CoSiV (space group #216), (001) plane strained biaxially by -1% by SevenNet-l3i5 (machine-learned potential) -> E(ε) − E(0) 1.453 meV per atom, mean in-plane normal stress in the tension-positive convention -1.689 GPa
AlAs<sub>6</sub>Ga<sub>4</sub>In (space group #8), (001) plane strained biaxially by +1.2% by MACE-MPA-0 (machine-learned potential) -> E(ε) − E(0) 2.823 meV per atom, mean in-plane normal stress in the tension-positive convention 1.506 GPa
ZrTi3O8 (space group C222), -1.6% uniaxial strain along [001] by rigid-ion Morse (force field) -> E(ε) − E(0) 2.183 meV per atom, uniaxial stress (+ tensile, − compressive) -3.570 GPa
HfS<sub>2</sub>Se<sub>2</sub>Sn, nanosheet, uniaxial Δa/a<sub>0</sub> = +0.5%, with a the shortest lattice vector by r2SCAN -> E(ε) − E(0) 0.196 meV per atom, uniaxial stress (tension positive) 0.367 N/m
Ga<sub>2</sub>InN<sub>3</sub> (space group #156), (0001) plane strained biaxially by +3% by PET-OMAD-S+D3(BJ) (machine-learned potential) -> E(ε) − E(0) 21.69 meV per atom, mean in-plane normal stress in the tension-positive convention 8.825 GPa
Ag5CuSn2 (space group Pmm2), -1% biaxial strain in the (100) plane by PET-OMAD-S (machine-learned potential) -> E(ε) − E(0) 1.104 meV per atom, mean in-plane normal stress in the tension-positive convention -1.113 GPa
wurtzite beryllium selenide, (0001) plane strained biaxially by -3% by PBE -> E(ε) − E(0) 18.75 meV per atom, mean in-plane normal stress in the tension-positive convention -4.970 GPa
GeSi<sub>6</sub>Sn (space group #38), -1.6% [010] uniaxial strain by GFN1-xTB (tight binding) -> E(ε) − E(0) 1.917 meV per atom, uniaxial stress (+ tensile, − compressive) -1.703 GPa
Ga<sub>2</sub>O<sub>4</sub>Sn (space group #40), under +4.5% shear between [001] and [100] by PBEsol -> E(ε) − E(0) 3.195 meV per atom, shearing stress 1.547 GPa
Co<sub>4</sub>GeSi<sub>3</sub> (space group #4), under +4.5% shear between [100] and [010] by PBEsol -> E(ε) − E(0) 8.322 meV per atom, shearing stress 5.388 GPa
Cu<sub>2</sub>GaInO<sub>4</sub> (space group #164), ε = +2.4% along [1-100], all other strain components zero by MACE-MPA-0 (machine-learned potential) -> E(ε) − E(0) 3.928 meV per atom, uniaxial stress (+ tensile, − compressive) 3.894 GPa
Br<sub>5</sub>Cs<sub>2</sub>IPb<sub>2</sub> (space group #65), (010) plane strained biaxially by -0.8% by LDA -> E(ε) − E(0) 1.025 meV per atom, mean in-plane normal stress in the tension-positive convention -0.526 GPa
Hf2CSi (space group R-3m), +3.38% shear strain between [11-20] and [0001] by PET-OMAD-S (machine-learned potential) -> E(ε) − E(0) 4.471 meV per atom, shearing stress 2.791 GPa
WNb2C3 (space group P-3m1), -1% biaxial strain in the (0001) plane by PET-OMAD-S (machine-learned potential) -> E(ε) − E(0) 2.519 meV per atom, mean in-plane normal stress in the tension-positive convention -3.793 GPa
O<sub>4</sub>SiSn (space group #3), (001) plane strained biaxially by +2% by PBE -> E(ε) − E(0) 2.154 meV per atom, mean in-plane normal stress in the tension-positive convention 1.082 GPa
2H-molybdenum(IV) telluride, (0001) plane strained biaxially by +2% by r2SCAN+rVV10 -> E(ε) − E(0) 9.211 meV per atom, mean in-plane normal stress in the tension-positive convention 2.898 GPa
rock-salt lithium chloride (space group #225), +2% biaxial strain parallel to (001), zero out-of-plane strain by CHGNet 0.3.0 (machine-learned potential) -> E(ε) − E(0) 2.710 meV per atom, mean in-plane normal stress in the tension-positive convention 0.949 GPa
hafnium zirconate (HfZrO<sub>4</sub>) (space group #59), (001) plane strained biaxially by +2% by PET-OMAD-S+D3(BJ) (machine-learned potential) -> E(ε) − E(0) 14.85 meV per atom, mean in-plane normal stress in the tension-positive convention 10.75 GPa
HfPtS<sub>4</sub> (space group #10), +3% biaxial strain parallel to (100), zero out-of-plane strain by rVV10 -> E(ε) − E(0) 17.28 meV per atom, mean in-plane normal stress in the tension-positive convention 4.351 GPa
PbSSeSn (space group #25), (001) plane strained biaxially by -2.25% by LDA -> E(ε) − E(0) 9.337 meV per atom, mean in-plane normal stress in the tension-positive convention -2.649 GPa
Cu<sub>2</sub>O<sub>4</sub>SnZn (space group #164), +2.25% biaxial strain parallel to (0001), zero out-of-plane strain by rigid-ion Morse (force field) -> E(ε) − E(0) 9.239 meV per atom, mean in-plane normal stress in the tension-positive convention 4.725 GPa
cubic barium metatitanate (space group #221), +1.5% biaxial strain parallel to (001), zero out-of-plane strain by rigid-ion Morse (force field) -> E(ε) − E(0) 6.114 meV per atom, mean in-plane normal stress in the tension-positive convention 4.890 GPa
MoNbScV (space group #6), +1.5% [100] uniaxial strain by PET-OMAD-S (machine-learned potential) -> E(ε) − E(0) 0.998 meV per atom, uniaxial stress (+ tensile, − compressive) 1.318 GPa
AlGa<sub>4</sub>N<sub>6</sub>Sc (space group #8), -1.2% [001] uniaxial strain by r2SCAN+D3(BJ)-ATM -> E(ε) − E(0) 1.251 meV per atom, uniaxial stress (+ tensile, − compressive) -2.796 GPa